{"compound": "α-Al2O3", "space_group": "R-3c, no. 167", "system": "calcium-zirconium pair (CaAl–ZrAl), charge -1, spin 1/2, about C3 symmetry, nucleus: O with 4 Al at 1.86 to 1.98 Å, 3.42 Å from the atom with the most spin, mean of 3 alike", "method": "HSE", "a_iso(¹⁷O) [MHz]": -4.40, "anisotropic part b of the ¹⁷O hyperfine interaction (A∥ = a_iso + 2b) [MHz]": -0.70, "¹⁷O quadrupolar coupling constant C_Q [MHz]": 2.25, "quadrupole asymmetry parameter": 0.41, "atomic spin population (Voronoi partitioning) [electrons]": 0.011, "spin-up minus spin-down p occupation in the atom's PAW sphere [electrons]": 0.002}
{"compound": "amorphous In-Ga-Zn-O (In:Ga:Zn = 3:2:1)", "system": "O atom (bonded to 2 In and 2 Ga; 3.59 Å from the defect) at an O vacancy (charge 0; the missing O was bonded to 1 In and 2 Ga; nearest metals In at 1.7 Å, Ga at 1.8 Å, Ga at 2.6 Å, Ga at 3.1 Å and In at 3.8 Å)", "method": "LAK on r²SCAN geometries", "remark": "such values missed their lab check; a learned potential made the glass", "¹⁷O C_Q [MHz]": 2.22}
{"compound": "Cl substituting for Si at the coincidence interface of Si-terminated CoSi2(111) with Ru(0001)", "system": "substituting for Si 1.0 Å from the interface plane, one solute atom per 0.86 nm², matched at 7:13 surface cells, rotated by 5.2°, Ru strained by 2% and 2%", "method": "r²SCAN", "remark": "not checked against measurements; an idealized interface, with no sites tried inside the Ru", "segregation energy relative to a substitutional site in bulk CoSi2 (negative = favorable segregation) [eV]": -0.43}
{"compound": "aniline adsorbed on α-cristobalite SiO2(101) with 4.9 Si-H per nm²", "system": "coverage 0.61 per nm², intact", "method": "RPBE-D3//r²SCAN+rVV10", "remark": "not checked against measurements", "binding energy to the surface (negative if bound) [eV]": -0.49}
{"compound": "the reaction HCOOH* + F* → HCOO* + HF* on Ru(0001) precovered with 11.8 F per nm²", "system": "1.02 nm² cell", "method": "rev-vdW-DF2", "remark": "this method missed its lab check on clean surfaces' barriers; only an estimate, as no saddle converged; it binds differently on the clean surface", "ΔΔE_TS (covered − clean, each vs. gas phase) [eV]": 1.63}
{"compound": "C", "space_group": "Fd-3m", "system": "As on C's site next to a vacancy of C, net spin 2 μB at charge +1 and 1 μB at charge 0", "method": "DD-r²SCAN", "remark": "such values missed their lab check", "E_rel (q = +1, from the q = 0 geometry) [eV]": 0.09, "Huang-Rhys parameter for charge state +1, from the relaxed geometry of charge state 0": 0.85, "effective vibrational energy ħΩ of the charge +1 state along the +1/0 configuration coordinate [meV]": 107, "E_rel (q = 0, from the q = +1 geometry) [eV]": 0.09, "Huang-Rhys parameter for charge state 0, from the relaxed geometry of charge state +1": 0.82, "effective vibrational energy ħΩ of the charge 0 state along the +1/0 configuration coordinate [meV]": 110}
{"compound": "Ge(100)-(2×1), with one H on each dimer atom", "system": "band of the rock of CH2 bonded to C and N (mixed with the rock of CH3 bonded to C; one mode per cell) at the reacting site after the step Ge-H* + Hf(NEtMe)4 → Ge-NEtMe* + HfH(NEtMe)3, 1.3 nm² cell", "method": "r²SCAN+rVV10", "remark": "the product may have lower forms", "participation of the named motion in the band [%]": 46}
{"compound": "rearranged form of bare C54-TiSi2(001), after adsorbing 3.8 S per nm²", "system": "reaction 1/2 S2(g) → S(surface), 1.57 nm² cell", "method": "rev-vdW-DF2//r²SCAN+rVV10", "remark": "not checked against measurements; a rebuilt layer, which a real surface needn't reach", "integral reaction energy at this coverage, averaged from zero coverage [eV]": -2.75, "incremental reaction energy, averaged from 0.6 per nm² up to this coverage [eV]": -2.73}
{"compound": "amorphous InGaO_x (In/Ga = 2/1)", "system": "Ga atom (bonded to 5 O; 2.01 Å from the defect) at an O vacancy (charge +2; the missing O was bonded to 2 In and 1 Ga; nearest metals Ga at 2.0 Å, In at 2.3 Å, In at 2.5 Å, Ga at 2.7 Å and In at 3.0 Å)", "method": "r²SCAN", "remark": "not checked against measurements; a learned potential made the glass; without the cell's charged background, about 0.2 eV higher per unit of positive charge; with the core hole its sign may differ", "initial-state contribution to the Ga 1s binding energy shift from the average over Ga atoms in the defect-free film [eV]": -0.41, "initial-state Ga 1s core-level binding energy shift relative to the same atom in the defect-free structure [eV]": -0.09}
{"compound": "interstitial O in amorphous In-Ga oxide (In:Ga = 1:1)", "system": "at a site where it rests at charge 0 as a peroxide ion, with O bonded to Ga at 1.90 Å, In at 2.18 Å, In at 2.53 Å, and O bonded to In at 2.13 Å, In at 2.43 Å, Fermi level at the conduction band minimum, against ½O2", "method": "r²SCAN", "remark": "a learned potential made the glass; not checked against measurements, and a related check on crystals missed; a single hole may be bound too weakly; one site in one model; a lower form of another sort isn't counted", "defect formation energy E^f[X^q] for q = -1 [eV]": 0.12}
{"compound": "reaction Ru(CO)4* → Ru(CO)3* + CO* on Ru/Si-terminated CsCl-type RuSi(110) precovered with 3.1 N(CH3)2 per nm²", "system": "0.97 nm² cell", "method": "optB88-vdW//rev-vdW-DF2", "remark": "the same calculation in rev-vdW-DF2 missed its lab check on clean surfaces' barriers; the surface itself rearranges", "activation energy (E_a) relative to the adsorbed reactant state [eV]": 0.86, "energy of the activated complex relative to the reactant in the gas phase [eV]": -2.63}
{"compound": "hexagonal La2O3", "system": "zinc substituting for lanthanum (ZnLa), charge +2, spin 3/2, about C3v symmetry, nucleus: La with 7 O at 2.32 to 2.78 Å, 5.33 Å from the atom with the most spin, mean of 3 alike", "method": "HSE", "remark": "a lower, rearranged state exists; the ground state is unsure; the isotropic part lacks core polarization", "smallest-magnitude principal value of the HFC tensor A(¹³⁹La) [MHz]": 0.45, "intermediate-magnitude principal value of the HFC tensor A(¹³⁹La) [MHz]": 0.48, "principal ¹³⁹La hyperfine coupling of largest magnitude [MHz]": 1.81}
{"compound": "formation of NH2* and HF* from NH3* and F* on the silicon-terminated HfSi(210) surface (indexed with b < c < a)", "method": "optB88-vdW//rev-vdW-DF2", "remark": "the same calculation in rev-vdW-DF2 missed its lab check", "activation energy E_a (reference: reactants adsorbed separately) [eV]": 1.92}
{"compound": "GaAs (F-43m) with P on 1.56% of the As sites (3.4×10²⁰ cm⁻³)", "system": "periodic array of neutral dopants, at the undoped r2SCAN lattice, no spin-orbit coupling", "method": "r²SCAN", "remark": "not checked against measurements", "computed undoped host band gap [eV]": 0.925, "computed HOMO–LUMO gap of the doped supercell over the sampled k-points [eV]": 0.930}
{"compound": "gaseous Zr(OEt)", "system": "name: ethoxozirconium", "method": "G0W0@ωB97X-D3(BJ)//ωB97X-D3(BJ)", "remark": "not checked against measurements", "E_B of occupied level 1 (numbered from the HOMO, degenerate levels grouped) [eV]": 5.8, "E_B of occupied level 2 (numbered from the HOMO, degenerate levels grouped) [eV]": 6.3, "E_B of occupied level 3 (numbered from the HOMO, degenerate levels grouped) [eV]": 6.8, "E_B of occupied level 4 (numbered from the HOMO, degenerate levels grouped) [eV]": 11.3, "E_B of occupied level 5 (numbered from the HOMO, degenerate levels grouped) [eV]": 13.8, "E_B of occupied level 6 (numbered from the HOMO, degenerate levels grouped) [eV]": 14.7}
{"compound": "rocksalt BaO with 4 Ba replaced by Ca in a supercell of 16 formula units", "system": "one quasi-random cell, stress-free", "method": "HSE06 on r²SCAN+rVV10 geometries", "remark": "not checked against measurements", "ΔE with respect to 0.75 BaO (rock salt) + 0.25 CaO (rock salt) [meV per formula unit]": 143.2}